First-principles data

Calculations on LiBaBi (space group P6₃/mmc, #194) with DFT (PBEsol) yield a min. optical phonon freq. at Γ (imag. as negative) of 52.75 cm-1.
Calculations on Ta₂Ti₃C₅ (space group R3̄m, #166) with DFT-LDA yield a D(E) averaged from about 0.4 eV below to about 0.4 eV above EF of 0.280 states/eV per atom.